| crystal | space group | system | functional | frequency below which heat is carried (50%) [cm-1] | frequency below which heat is carried (90%) [cm-1] |
|---|---|---|---|---|---|
| HfSrGe2O7 | #5 | at a temperature of 300 K | r²SCAN | 55 | 234 |
| InMgCuTe3 | #8 | at a temperature of 300 K | r²SCAN+rVV10 | 30 | 62 |
| ZnInCrS4 | Imma | at 300 K | r²SCAN | 42 | 115 |
| PdMgTeO6 | #163 | at a temperature of 300 K | r²SCAN | 100 | 176 |
| Cu2SrO3 | #65 | at a temperature of 600 K | r²SCAN | 77 | 258 |
| Nb2Sr3Li6O11 | #51 | at a temperature of 300 K | r²SCAN | 56 | 169 |
| BiGdSr2O6 | #14 | at a temperature of 300 K | r²SCAN | 49 | 136 |
| ZnHgS2 | #8 | at a temperature of 300 K | r²SCAN | 38 | 120 |